crystal  system  functional  nearest Ir neighbor distance of the Th solute [angstrom]  Bader partial charge of the Th impurity atom [e]  thorium solute atomic volume from Voronoi analysis [Å3]
Th at the Σ9 (114)[1-10] symmetric tilt grain boundary in fcc Ir  most stable site, one solute atom per 1.25 nm²  r²SCAN  2.78  1.87  18.3